First-principles data

revPBE+D3(BJ) run on Ge4H, two-dimensional (2D) nanosheet, with Cl for the outermost H (remark: doubtful: so small a gap may close between the k-points) finished: calculated VBM–CBM gap = 0.04 eV
rev-vdW-DF2 run on PbSe [Cmcm], two-dimensional (2D) nanosheet, 3 layers finished: ionization potential (IP) = 4.63 eV
PBEsol run on CrCo2 [I4/mmm], (001) surface, 10.3 Å film (remark: doubtful) finished: density of states N(E) averaged over approximately EF ± 0.2 eV = 1.713 states/eV per atom
PBEsol+U run on HfTiO4 [I41md], (110) surface, 7.1 Å film (remark: doubtful: it includes the strain energy of another functional's geometry) finished: E_surf = 1.15 J/m^2
PBEsol run on SnGeSi4O12 [C222] (remark: doubtful: the cell and its end members may not have kept one structure) finished: excess enthalpy over a mechanical mixture of C222 GeSi2O6 and C222 SnSi2O6 = 3.937 meV per atom
PBE run on Sn2SSe [Pmn21], (100) surface, 6.2 Å film finished: calculated VBM–CBM gap = 0.79 eV
HSE06@PBE run on CsGaS2-mC16, neutral gallium-site vacancy (VGa), 32-atom cell finished: calculated width of the largest electronic gap close to EF = 2.801 eV, calculated E_LUMO − E_HOMO = 0.610 eV, maximum local spin moment = 0.201 Bohr magnetons
PBE+SOC run on Ga3P2As [Imm2], (010) surface, 11.7 Å film finished: ionization potential (IP) = 5.11 eV